DFT results

hexagonal Si3Ti5 in P6_3/mcm, Be diffusing interstitially | r²SCAN | Be magnetic moment at the saddle point 0 μB | relaxation volume at the saddle point 9.2 Å3 | shortest Be-Ti interatomic distance at the saddle point 2.18 angstrom
hexagonal NNb in P-6m2, Be diffusion via vacancies, substitutional on the Nb site, paired with V_Nb | r²SCAN | Be magnetic moment at the saddle point 0 μB | relaxation volume at the saddle point -3.9 Å3 | shortest Be-N interatomic distance at the saddle point 1.69 angstrom
Zr-site Be in amorphous Ru50Zr50, mean value over the sites sampled | r²SCAN (remark: a learned potential made the glass) | Be magmom 0 μB | nearest-neighbor distance of Be 2.37 angstrom